Compound  Symmetry  Case  Method  Remark  Result
transition state of the gas-phase reaction MoH2Cp2 + Si(OH)(NH2)3 → MoH2(OSi(NH2)3)Cp + CpH  -  singlet path; second reactant: a molecular model of a silanol on nitride; surface modeled: silicon nitride  ωB97X-D3(BJ)  another of the model's groups binds in the highest saddle, which may lie too low  Mayer's bond order for the nascent hydrogen-carbon bond 0.48
O-covered Ir(111) (0.25 ML, fcc sites, 2×2)  -  surface Ir atom (bonded to 9 Ir, and to Si of the adsorbate; 1.2 Å below the adsorbate-free surface's top heavy atom) beside intact adsorbed SiCl2, coverage 0.98 per nm²  r2SCAN ΔSCF on r2SCAN+rVV10 geometries  its lab check passed, but had no case like this; a bond of the surface opens  binding energy of the Ir 4f7/2 photoemission line (zero at the Fermi level, calibrated using one measured line) 60.58 eV; Ir 4f7/2 CLS relative to the substrate component -0.23 eV; Ir 4f7/2 CLS in the initial-state approximation, relative to the substrate peak -0.42 eV; final-state (screening) contribution to the Ir 4f7/2 binding energy shift from the substrate line 0.19 eV
Co diffusion along the coincidence interface of Ru(0001) with β-Si3N4(0001)  -  matched at 25:3 surface cells, rotated by 30°, Si3N4 strained by 2.6% and 2.6%  DFT-PBEsol  the same calculation in r2SCAN missed its lab check; an idealized interface  [2-1-10] diffusion activation energy, migration plus any defect formation 3.32 eV; [01-10] diffusion activation energy, migration plus any defect formation 3.32 eV; activation energy difference relative to bulk diffusion, along the easiest direction -1.87 eV; Q_gb,min − Q_bulk + E_seg -2.68 eV
monoclinic HfO2  P21/c  Sc on Hf's site next to interstitial H, charge +1, spin 1/2, about C1 symmetry, nucleus: Hf with 7 O at 2.05 to 2.21 Å, 2.19 Å from the atom with the most spin  DD-PBE0 on HSE06 geometries  -  spin density integrated over the atom's Voronoi cell -0.011 electrons
product complex for the gas-phase abstraction reaction ReF6 + SiCl3 → ReF5 + SiCl3F  -  triplet  ωB97M-V//ωB97X-D3(BJ)  not checked against measurements; strong spin-orbit coupling is left out  298 K enthalpy referenced to the isolated reactants -327.2 kJ/mol
w-AlN  -  N self-interstitial complexed with an Y substitutional on Al, charge +1, spin 1, about C1 symmetry, nucleus: N with 4 Al at 1.85 to 1.91 Å, 3.61 Å from the atom with the most spin  DFT-HSE06  -  principal component of A(¹⁴N) with the smallest absolute value 2.02 MHz; ¹⁴N A-tensor eigenvalue of intermediate magnitude 2.23 MHz; ¹⁴N hyperfine A-tensor eigenvalue with the largest absolute value 4.77 MHz; core-polarization contribution to the ¹⁴N isotropic hyperfine coupling constant -0.82 MHz
isolated Pd(ads) at step B (triangular microfacet) of Ru(0001)  -  -  DFT-PBEsol  -  energy change on moving from the terrace to the foot of the step -0.717 eV
interstitial Fe atom in amorphous hydrogenated silicon carbonitride, a-SiCN:H, containing 39 at.% H  -  charge 0, mean over cells' lowest sites  DFT-r2SCAN  this method missed its lab check; the glass is a bond-switching model  NN distance around Fe 1.73 Å
wet-etch step in which aqueous HF2⁻ breaks the Si-O bond of the SiO2 cluster model Si(OSiH3)F2-OSiH3  -  no further explicit waters, etchant at 1 mol/L, associative path  LC-ωPBE-D3(BJ)/SMD//B3LYP-D4  this method missed its lab check; the change with temperature is unreliable; with so few waters the barrier may be far off  log10(k_Eyring/s⁻¹) per bond at 80 °C with 1 mol/L etchant 2.0
amorphous In-Zn-O with In:Zn = 1:5  -  O atom (neighbours Zn at 1.98 Å (which has 4 O), In at 2.05 Å (4 O), In at 2.07 Å (5 O); 2.35 Å from the defect) at an O vacancy (charge +2; the missing O was bonded to 2 In and 2 Zn; nearest metals In at 2.4 Å, In at 2.5 Å, Zn at 2.6 Å, Zn at 2.6 Å and Zn at 3.4 Å)  LAK ΔSCF on r2SCAN geometries  not checked against measurements; a learned potential made the glass; without the cell's charged background, about 0.2 eV higher per unit of positive charge  O 1s binding energy relative to the average for oxygen in the defect-free film 0.40 eV
amorphous Ga-Zn-O with Ga:Zn = 1:5  -  Ga atom (bonded to 4 O; 2.90 Å from the defect) at an O vacancy (charge +2; the missing O was bonded to 1 Ga and 3 Zn; nearest metals Zn at 2.2 Å, Zn at 2.4 Å, Zn at 2.8 Å, Ga at 2.9 Å and Ga at 3.1 Å)  LAK on r2SCAN geometries  such values missed their lab check; a learned potential made the glass; includes a lasting rearrangement of the glass  gallium-71 quadrupolar coupling C_Q -15.5 MHz
RuSi (ruthenium silicide)  Pm-3m, #221  Mn substitutional on Si, rich limits set by the pure elements or spontaneous vacancies, ignoring other compounds  DFT-r2SCAN  not checked against measurements; may not be converged with the cell's size  dissolution energy of Mn from bulk Mn (Ru-rich) -0.32 eV; dissolution energy of Mn from bulk Mn (Si-rich) -0.05 eV
surface reaction Si2H6* + Cl* ⟶ SiH3SiH2* + HCl* over Si-terminated NbSi2(10-12) with 9.1 nm⁻² of preadsorbed Cl  -  1.53 nm² cell  harmonic transition-state theory on optB88-vdW//rev-vdW-DF2  the same calculation in rev-vdW-DF2 missed its lab check on clean surfaces' barriers; the surface itself rearranges; the layer rearranges into a lower form than its reference; an adsorbed state may be short-lived; it may split as it lands; the layer rearranges into a higher form than its reference, and a lower one may exist; the layer has a lower arrangement that the search missed; the barrier may be too high, as the path starts above the reactants' lowest state; the search may have missed a lower arrangement of the layer; may include a further rebuilding of the surface  log10 of the forward rate constant in s⁻¹ at 200 °C, per site at unit coverages -13.4; log10 of the forward rate constant in s⁻¹ at 300 °C, per site at unit coverages -9.0; log10 of the forward rate constant in s⁻¹ at 400 °C, per site at unit coverages -5.9
InGaZnO4 (amorphous, 6.9 surface OH per nm²)  -  N atom (in a molecule with no bond to the surface; bonded to 2 C and Si; accepting an H bond from O) of intact adsorbed SiH3(NiPr2), coverage 0.86 per nm²  PBEsol ΔSCF on r2SCAN+rVV10 geometries  its lab check passed, but had no case like this; one small patch, and a learned potential made the glass; the surface is metastable, as it has a lower form  N 1s binding energy (referenced to the vacuum level of the adsorbate-free surface, calibrated to one measured line) 403.45 eV
wurtzite BeO  P63mc  B on Be's site next to B on Be's site, charge -2  DFT-r2SCAN  leaves out electrons in basins with no nucleus  mean QTAIM charge q(O) of 2 atoms 2.7 Å from the centre of the defect -1.69 e; Bader effective charge of an individual O atom at a distance of 3.1 Å from the defect center -1.68 e; Bader effective charge of an individual Be atom at a distance of 3.1 Å from the defect center 1.72 e; Bader effective charge of an individual Be atom at a distance of 3.2 Å from the defect center 1.73 e; Bader effective charge of an individual Be atom at a distance of 3.3 Å from the defect center 1.72 e; Bader effective charge of an individual Be atom at a distance of 3.4 Å from the defect center 1.72 e
amorphous Ga-Zn-O with Ga:Zn = 5:1  -  Ga atom (bonded to 3 O and 1 H; to 4 O without the defect; 1.69 Å from the defect) at an O vacancy holding one H (charge +1; as H on metal; the missing O was bonded to 3 Ga; nearest metals Ga at 1.7 Å, Ga at 1.8 Å, Ga at 2.6 Å, Ga at 3.3 Å and Ga at 3.4 Å)  LAK on r2SCAN geometries  such values missed their lab check; a learned potential made the glass; includes a lasting rearrangement of the glass  gallium-71 quadrupolar coupling C_Q -21.7 MHz
Si(111):F (one F atop each top-layer Si atom) at an added F coverage of 5.2 per nm²  -  reaction F(g) → F(surface), 1.15 nm² cell  rev-vdW-DF2//r2SCAN+rVV10  r2SCAN+rVV10 missed its lab check on metals; a rebuilt layer, which a real surface needn't reach  average reaction energy from zero to this coverage -4.88 eV
Si2H6(ads) → 2 SiH3(ads) on TaSi2(10-12) (Si-terminated) with a preadsorbed Si coverage of 11.8 nm⁻²  -  1.53 nm² cell  RPBE//rev-vdW-DF2  the reactant is unbound in this method, so this means little  forward barrier E_a,fwd, referenced to the adsorbed reactant 1.25 eV
amorphous SiO2 with 1.4 free OH per nm²  -  etch step (*O)3SiF + HF(g) + NH3(g) → (*O)2SiF2 + *OH + NH3(g) (HF breaking the Si-O back bond, with NH3 as the proton's relay), at the Si that starts bonded to F at 1.58, O at 1.63, O at 1.63 and O at 1.65 Å, whose 1.65 Å bond breaks, 1.45 nm² cell  HSE06-D3(BJ)//r2SCAN+rVV10 with a CCSD(T) cluster correction  not checked against measurements; one patch of a glass that a learned potential made; one site of one small amorphous model; the surface is metastable, as it has a lower form  E_coads (both molecules before reaction, negative when bound) -1.04 eV; ΔE (separated reactants → separated products) -2.00 eV; reaction energy ΔE_r (free reactants to adsorbed products, desorption excluded) -2.53 eV; E_des of the gaseous product 0.53 eV
Al  Fm-3m, #225  S interstitial defect, under 1 bar of S2, if no compound forms  PBEsol on rescaled r2SCAN geometries  not checked against measurements  log10 of the equilibrium concentration of dissolved S in atoms per host atom at 100 °C -16.2; log10 of the equilibrium concentration of dissolved S in atoms per host atom at 400 °C -11.1; log10 of the equilibrium concentration of dissolved S in atoms per host atom at 800 °C -8.6
elementary step SiH3CH3* → SiH2CH3* + H* on the Si-terminated (110) surface of Mo3Si at a preadsorbed Si coverage of 17.7 nm⁻²  -  1.35 nm² cell  harmonic transition-state theory on RPBE//rev-vdW-DF2  the surface itself rearranges; the layer rearranges into a lower form than its reference; the search may have missed a lower arrangement of the layer  log10 of the reverse rate constant in s⁻¹ at 300 °C, per site at unit coverages 0.7
α-Al2O3  R-3c  Ni on Al's site, charge -1, spin 1, about C3 symmetry, nucleus: Ni with 6 O at 1.98 to 2.07 Å, part of the defect and with the most spin  DFT-HSE06  -  spin density integrated over the atom's Voronoi cell 1.719 electrons; s-orbital spin population in the atom's PAW sphere 0.002 electrons; net p-electron spin within the atom's projector augmented-wave sphere 0.001 electrons; d contribution to the site's PAW-sphere spin magnetisation 1.704 electrons
hydroxylated hexagonal La2O3(0001) surface at a coverage of 10.0 OH nm⁻²  -  Cl atom (in Cl4Ta; bonded to Ta; one of 4 alike) of the adsorbed product of the step O-H* + TaCl5 → O-TaCl4* + HCl, coverage 0.83 per nm²  PBEsol ΔSCF on r2SCAN+rVV10 geometries  its lab check passed, but had no case like this; one of several forms of this termination; the surface is metastable, as it has a lower form; the product may have lower forms; a little less sure, as it converged slowly  Cl 2p3/2 binding energy (referenced to the vacuum level of the adsorbate-free surface, calibrated to one measured line) 203.67 eV
Ni(CH3C(O)CHC(CH2)O)(acac) adsorbed on Ni/Si-terminated NiSi(010) (axes b < a < c)  -  acac: acetylacetonate  rev-vdW-DF2  -  q_ads (Bader) -2.07 e; work-function difference between the surface with and without the adsorbate, one adsorbate per 1.73 nm² -1.16 eV; harmonic ν_max of the adsorbate 3097 cm⁻¹
clean Rh(111)  -  ordered monolayer of the phosphonic acid C11H26NO3P (R-PO(OH)2 → RPO3H* + ½ H2, R = 11-aminoundecyl), 4.02 molecules per nm², 1 per cell  rev-vdW-DF2  this kind of calculation missed its lab check; such tilts were far too large  tail tilt angle θ from the surface normal 48 deg
zinc-blende InP  F-43m  Si on In's site next to a vacancy of P, charge +1, spin 1/2, about Cs symmetry, nucleus: P with 4 In at 2.55 to 2.57 Å, 6.28 Å from the atom with the most spin, mean of 2 alike  r2SCAN on HSE06 geometries  the isotropic part lacks core polarization  A_iso(³¹P) 37.1 MHz; dipolar ³¹P hyperfine coupling T (A∥ = A_iso + 2T) 6.34 MHz
amorphous In-Ga oxide (In:Ga = 2:1)  -  O atom (bonded to 1 In and 2 Ga at 1.89 to 2.12 Å), defect-free, quenched sample 3  LAK on r2SCAN geometries  such values missed their lab check; a learned potential made the glass  ¹⁷O NMR quadrupolar coupling parameter C_Q 5.04 MHz
ordered In0.5Ga0.5As  -  As knock-on, CuAu-ordered zinc blende structure, bonded to 2 Ga and 2 In, 144-atom cell at 0 K, kicked along [-1 0.89 0.53], 12° from pointing at a bonded neighbour, on a line that passes 0.5 Å from the Ga atom 2.4 Å ahead, one trajectory after a recoil of 10.9 eV  r2SCAN molecular dynamics  -  excess potential energy over the defect-free crystal at t = 679.79 fs 6.32 eV
vacancy of Mo beside O on Te's site in free-standing monolayer 2H-MoTe2  -  -  r2SCAN+rVV10  not checked against measurements  formation energy when neutral (from O2 gas, bcc Mo and solid Te) 1.72 eV
hydrolysis of the Ta–O bond in the Ta2O5 cluster model TaO(OH)2-OTaO(OH)2 by H2O in aqueous solution  -  6 further explicit waters, in pure water, hydrolysis  ωB97M-V/C-PCM//B3LYP-D4  this method missed its lab check; includes the metal's uptake of water; the metal may hold too few waters; forms with a further bridge, which can be much lower, were left out  G(reactant complex) − G(separated reactants) at 25 °C -175.4 kJ/mol; ΔG‡ (Ta–O cleavage, 25 °C, vs. separated reactants) -88.5 kJ/mol; G_rel of the product complex (25 °C, reference: infinitely separated reactants) -122.4 kJ/mol
rhombohedral AlLaO3  R-3c, #167  Sn substitutional on Al, in its lowest form at each charge  DFT-r2SCAN  rough, as the host's stress is far from linear; not checked against measurements  relaxation volume of the defect with charge +1, electron chemical potential at the VBM 13.6 Å^3; trace of the relaxation volume tensor for q = +1, E_F at the CBM 12.6 Å^3; formation energy shift per percent of tensile biaxial (001) strain, q = +1, at E_F = E_V -286 meV/%; first derivative of the defect formation energy with respect to tensile strain, [100] uniaxial stress, q = +1, Fermi level pinned at the top of the valence band -64 meV/%
4H-SiC  P63mc  B on C's site next to Cl on C's site, 4H polytype, charge -1, spin 1/2, on the hexagonal site of C and the quasi-cubic site of C, about C1 symmetry, nucleus: Si with 3 C at 1.83 to 1.84 Å, 1 Cl at 2.45 Å and 3 Si at 2.64 to 2.65 Å, with the most spin  DFT-HSE06  -  spin density integrated over the atom's Voronoi cell 0.324 electrons; s-orbital spin population in the atom's PAW sphere 0.017 electrons; net p-electron spin within the atom's projector augmented-wave sphere 0.129 electrons; d contribution to the site's PAW-sphere spin magnetisation 0.018 electrons